{"formula": "YAg2ScS4", "sg": "P2/m, No. 10", "xc": "HSE", "calculated E_g (direct) [eV]": 2.58, "calculated SOC-corrected band gap [eV]": 2.50}
{"formula": "Eu6TeO12", "sg": "R-3, No. 148", "xc": "HSE", "calculated E_g (direct) [eV]": 3.21}
{"formula": "Pu2H2IBr3", "sg": "P3m1, No. 156", "xc": "HSE", "calculated E_g (direct) [eV]": 2.94}
{"formula": "C6H12N2O7P2", "sg": "P-1, No. 2", "xc": "HSE", "calculated E_g (direct) [eV]": 5.65, "calculated SOC-corrected band gap [eV]": 5.57}
{"formula": "V2O3", "sg": "P1, No. 1", "measured": "V2O3 (monoclinic, C2/c): optical gap 0.66 eV (low-temperature insulating phase)", "xc": "HSE", "calculated E_g (direct) [eV]": 2.54}
{"formula": "CsZnRuF6", "sg": "Imma", "xc": "HSE", "calculated E_g (direct) [eV]": 2.68}
{"formula": "BaLuCuFeO5", "sg": "P4mm, No. 99", "xc": "HSE", "calculated E_g (direct) [eV]": 3.42}
{"formula": "ZrSn3F10", "sg": "Cmcm, No. 63", "xc": "r²SCAN", "calculated E_g (direct) [eV]": 4.34, "calculated SOC-corrected band gap [eV]": 4.29}
{"formula": "Mn2O(PO4)", "sg": "Pnnm", "xc": "HSE", "calculated E_g (direct) [eV]": 1.78}
{"formula": "Ba2ZnF6", "sg": "I4/mmm, No. 139", "xc": "HSE", "calculated E_g (direct) [eV]": 8.12, "calculated SOC-corrected band gap [eV]": 7.34}
{"formula": "LiWMoO3(PO4)2", "sg": "Cm, No. 8", "xc": "HSE", "calculated E_g (direct) [eV]": 2.70}
{"formula": "Li3Mg2SbS6", "sg": "C2/m", "xc": "r²SCAN", "calculated E_g (direct) [eV]": 1.41, "calculated SOC-corrected band gap [eV]": 1.31}